{"compound": "InTe₂Se", "space_group": "P2₁/m, no. 11", "method": "r2SCAN+rVV10", "exfoliation energy (E_exf) [meV Å⁻²]": 25.6, "energy cost per atom of exfoliating a layer [meV/atom]": 60, "monolayer density of states at the Fermi level [per eV per atom]": 0.18, "work function of the layer [eV]": 4.79, "monolayer thickness between outermost atomic centers [Å]": 9.09}
{"compound": "Zn5Te4S", "space_group": "Imm2", "system": "Eu on Zn's site, site 2a at 0 0 0, in the growth that favours it most", "method": "r2SCAN+rVV10 with HSE06 band edges", "formation energy at the VBM for charge state 0 [eV]": 0.80, "formation energy at the VBM for charge state -1 [eV]": 3.62}
{"compound": "alpha-quartz GeO₂", "system": "H interstitial complexed with substitutional Y on the Ge site", "method": "HSE", "remark": "the host may rearrange around Y_Ge–H_i(+2)", "magnetic moment (q = +2) [μ_B]": 2}
{"compound": "Cs₆Cr₂O₇", "space_group": "P2₁/c, no. 14", "system": "(102̄)-oriented surface, CsO termination above Cs, from the bulk band edges", "method": "r2SCAN+U", "remark": "The ionisation energy lies outside the usual range, so it may be wrong", "E_vac − E_VBM [eV]": 1.29}